Simulation summary

Formula, Symmetry, Theory, Remark, Magnetization M [μB per atom]
Ba4CaSi2Sb, I4/mcm, r2SCAN meta-GGA, the magnetic order is undecided, 0.11